Calculated properties

ScIn2Al in P4/mmm / DFT-PBEsol (remark: without LO-TO splitting) / highest-frequency Γ mode without LO–TO splitting: 243 cm-1